Calculated properties

According to DFT (PBEsol), a neutral aluminum monovacancy (V<sub>Al</sub>) in Y<sub>3</sub>Al<sub>2</sub>InN<sub>6</sub> (P31m, no. 157) (36-atom cell) has a net spin magnetization integrated over the cell of 3 μ_B and a max. atomic spin moment m<sub>s</sub> of 0.415 μ_B.

At the DFT (PBEsol) level, Sb substituting for Ge (site 2 of 5) in SiGe5N8 (Pm) (20% Sb) (remark: doubtful: the moment doesn't fit the electron count, so bands are partly filled on this k-mesh) shows a net spin magnetization integrated over the cell of 0.864 μ_B and a max. atomic spin moment m<sub>s</sub> of 0.258 μ_B.